HSE06 hybrid DFT gives O vacancy in the vicinity of the a-SiO2/a-La2O3 interface (interface 2, depth 4.6 Å into a-SiO2, first shell of 2 Si, Fermi energy at the a-La2O3 VBM, molecular O2 as reference) (remark: one site in one model; the defect moves or rebonds away from this site; not converged with the cell's size; an unsure charge correction; not checked against measurements) a defect formation energy in charge state +2 of -1.90 eV.